r2SCAN gives a Ga atom (with a share of the trapped electrons; neighbours O at 1.89, 1.96 and 1.96 Å; nearest metal Ga at 2.51 Å; 1.84 Å from the defect) at an O vacancy (charge 0; the missing O was bonded to 1 In and 2 Ga; nearest metals Ga at 1.6 Å, Ga at 1.8 Å, In at 2.3 Å, Zn at 2.9 Å and Zn at 3.0 Å) in amorphous InGaZnO4 (remark: a learned potential made the glass) an additional s electron count in the atom's sphere compared with its defect-free value of 0.15.